- dipolar dissociation (DD) channel e⁻ + Zn(CF3)2 → [CF3]⁻ + [Zn(CF3)]⁺ + e⁻ (gas phase): r2SCAN-D4//ωB97X-D3(BJ) (remark: not checked against measurements) reaction threshold energy from thermochemistry at 0 K 9.55 eV